{"compound": "Y2HfN3", "space_group": "P-3m1", "method": "r2SCAN", "density of states within about 0.2 eV of the Fermi energy [states/eV per atom]": 0.177}
{"compound": "Ag₅Cu", "space_group": "Amm2", "system": "Li substitutional on Cu (Li_Cu), 1 out of 6", "method": "r2SCAN", "density of states within about 0.4 eV of the Fermi energy [states/eV per atom]": 0.268}
{"compound": "YSeF", "space_group": "P4/nmm", "system": "neutral Y-site vacancy (V_Y), 24-atom supercell", "method": "r2SCAN+rVV10", "remark": "doubtful: the moment doesn't fit the electron count, so bands are partly filled on this k-mesh", "calculated largest eigenvalue gap in the neighborhood of the Fermi level [eV]": 1.790, "calculated ε(lowest unoccupied) − ε(highest occupied) [eV]": 0.000}
{"compound": "(100)-oriented ordered In₀.₂Ga₀.₈As₀.₄Sb₀.₆ surface", "space_group": "I-4m2", "system": "film thickness 6.4 Å", "method": "HSE06", "CBM depth below vacuum [eV]": 4.49}
{"compound": "MgO", "space_group": "Ibam", "system": "neutral O vacancy (site 1 of 3), 48-atom cell, Mg-rich", "method": "LDA", "remark": "doubtful: it includes the strain energy of another functional's geometry", "E_f [eV]": 0.99}
{"compound": "CaZnGa3", "space_group": "I4mm", "method": "LDA", "density of states within about 0.2 eV of the Fermi energy [states/eV per atom]": 0.228}
{"compound": "Sc2RuNi", "space_group": "Fm-3m", "system": "(110) surface, 4.4 Å film", "method": "HISS", "calculated VBM–CBM gap [eV]": 0.00}
{"compound": "Rh₄Co", "space_group": "C2/m", "method": "r2SCAN", "density of states within about 0.2 eV of the Fermi energy [states/eV per atom]": 1.188, "spin polarization around the Fermi energy [%]": -8.50, "maximum site-projected spin moment [μ_B]": 2.069}
{"compound": "Li2AgInCl6", "space_group": "R3", "method": "HSE06", "calculated largest eigenvalue gap in the neighborhood of the Fermi level [eV]": 3.852, "calculated ε(lowest unoccupied) − ε(highest occupied) [eV]": 3.852}
{"compound": "L12 Fe₃Al", "space_group": "Pm-3m", "method": "SevenNet-l3i5 (machine-learned potential)", "bulk elastic modulus [GPa]": 189, "lab value": "Fe3Al (Fm-3m): bulk modulus 136 GPa (298 K, isothermal)"}
{"compound": "GeSeTe", "space_group": "P2₁/m", "system": "ultrathin sheet, 1 monolayer", "method": "LDA", "CBM depth below vacuum [eV]": 4.59}
{"compound": "(110)-oriented SrMgLaIn surface", "space_group": "F-43m", "system": "film thickness 8.4 Å", "method": "HSE06", "calculated VBM–CBM gap [eV]": 0.00}
{"compound": "MgHf₁₂In₃", "space_group": "P4/mmm", "method": "rev-vdW-DF2", "density of states within about 0.4 eV of the Fermi energy [states/eV per atom]": 0.861}
{"compound": "(110)-oriented BaPdS₂ surface", "space_group": "Cmcm", "system": "film thickness 17.0 Å", "method": "r2SCAN+rVV10", "ionization potential [eV]": 3.55}
{"compound": "Ca₄AgAu₃Pb₈", "space_group": "I-42m", "method": "HISS", "remark": "doubtful: it includes the strain energy of another functional's geometry", "mixing energy relative to CaAgPb₂ and CaAuPb₂ in the P4/nmm structure [meV atom⁻¹]": -2.157}
{"compound": "Mg₁₄InBi", "space_group": "P4/mmm", "system": "neutral Mg-site vacancy (V_Mg) (site 1 of 5), 32-atom supercell", "method": "LDA", "density of states within about 0.4 eV of the Fermi energy [states/eV per atom]": 0.361}
{"compound": "Sr2Pb", "space_group": "Pnma", "system": "(001) surface, 20.2 Å film", "method": "HISS+SOC", "remark": "doubtful: the gap is so narrow that the bands may be crossed or inverted", "calculated lowest direct bandgap [eV]": 0.028}
{"compound": "W₂SnS₄Se₂", "system": "Cl substitutional on Se (Cl_Se) (next to 1 Sn and 2 W) in a sheet, 16.7% Cl substitution", "method": "r2SCAN", "remark": "doubtful", "WF [eV]": 5.05}
{"compound": "(100)-oriented Hf₂Co₂In surface", "space_group": "P4/mbm", "system": "film thickness 7.1 Å", "method": "r2SCAN+rVV10", "WF [eV]": 3.85}
{"compound": "ordered Ga₀.₇₅Al₀.₂₅P₀.₃₇₅As₀.₆₂₅", "space_group": "Pm", "method": "r2SCAN", "a [angstrom]": 7.908, "cell parameter along the b axis [angstrom]": 3.953, "cell parameter along the c axis [angstrom]": 11.17}
{"compound": "CaAg₂S₂", "space_group": "P-3m1", "method": "TM", "calculated lowest direct bandgap [eV]": 0.893}
{"compound": "TaNb₂Mo₅C₈", "space_group": "Pm", "method": "r2SCAN", "atomic volume [Å³/atom]": 10.8}
{"compound": "Ba₂CuGa₇", "space_group": "P4mm", "method": "r2SCAN+SOC", "remark": "doubtful", "density of states within about 0.4 eV of the Fermi energy [states/eV per atom]": 0.331}
{"compound": "Li₂MnF₅", "space_group": "C2/c", "system": "neutral F-site vacancy (V_F) (next to 2 Li and 2 Mn), 32-atom supercell", "method": "r2SCAN", "mean outward relaxation of the nearest neighbours around the defect [angstrom]": 0.183, "largest displacement magnitude among host-lattice atoms [angstrom]": 0.258}